Calculated properties

## BiAs3Se2Te4 [R3m]
optB88-vdW results
remark: doubtful: it includes the strain energy of another functional's geometry
energy of formation: -0.08 eV/atom

## TaNb5C5 [Cm]
DFT (PBEsol) results
energy of formation: -0.72 eV/atom

## SnGeO4 [Cmmm]
DFT (PBE) results
energy of formation: -1.58 eV/atom

## Mn2Co4GaGe [R-3m]
DFT (PBEsol) results
energy of formation: -0.26 eV/atom